Calculated properties

| compound | system | theory | remark | result |
|---|---|---|---|---|
| bare W(100) surface | one impact of a neutral 15 eV He atom, incidence: normal, impact parameters: 1.18 Å (first-layer W) and 1.37 Å (W, 1.5 Å deep), slab temperature: 0 K, depth origin: topmost host atom, positive downward | r²SCAN molecular dynamics | one trajectory, not a mean | nearest-neighbor distance dNN of the projectile at 264.1 fs 1.91 Å |
| bare monoclinic HfO2(-111) | one impact of a neutral 25 eV H atom, incident along the normal, on a line that passes 0.80 Å from O 1.2 Å below the top and 1.59 Å from Hf 1.2 Å below the top, slab at 0 K, depths below the host's highest atom, negative above it | r²SCAN molecular dynamics | one trajectory, not a mean | nearest-neighbor distance dNN of the projectile at 5.7 fs 0.99 Å; nearest-neighbor distance dNN of the projectile at 6.7 fs 1.45 Å; nearest-neighbor distance dNN of the projectile at 13.3 fs 1.46 Å; nearest-neighbor distance dNN of the projectile at 16 fs 0.67 Å; nearest-neighbor distance dNN of the projectile at 19.3 fs 1.74 Å; nearest-neighbor distance dNN of the projectile at 25 fs 1.35 Å |
| rearranged form of amorphous SiO2 with F | one impact of a neutral 15 eV Ar atom, incident along the normal, aimed at a point 0.1 Å from the middle of the widest gap between the top atoms, on a line that passes 1.84 Å from F 0.5 Å below the top and 1.56 Å from O 1.2 Å below the top, slab at 0 K, depths below the host's highest atom, negative above it | r²SCAN molecular dynamics | one trajectory, not a mean; a learned potential made the glass | nearest-neighbor distance dNN of the projectile at 53 fs 2.56 Å; nearest-neighbor distance dNN of the projectile at 63 fs 2.14 Å; nearest-neighbor distance dNN of the projectile at 72.7 fs 1.92 Å; nearest-neighbor distance dNN of the projectile at 133.5 fs 2.63 Å; nearest-neighbor distance dNN of the projectile at 234.5 fs 2.85 Å; nearest-neighbor distance dNN of the projectile at 354.5 fs 2.94 Å |
| pristine Si₀.₅Ge₀.₅(100) in the p(2×2) asymmetric-dimer configuration | one impact of a neutral 25 eV Ar atom, incidence: normal, impact parameters: 0.80 Å (first-layer Ge) and 1.81 Å (Ge, 1.5 Å deep), slab temperature: 0 K, depth origin: topmost host atom, positive downward | r²SCAN molecular dynamics | one trajectory, not a mean | nearest-neighbor distance dNN of the projectile at 35.9 fs 2.02 Å; nearest-neighbor distance dNN of the projectile at 45.7 fs 2.93 Å; nearest-neighbor distance dNN of the projectile at 74.6 fs 2.16 Å; nearest-neighbor distance dNN of the projectile at 116 fs 2.97 Å; nearest-neighbor distance dNN of the projectile at 143.8 fs 3.24 Å; nearest-neighbor distance dNN of the projectile at 184.7 fs 4.22 Å |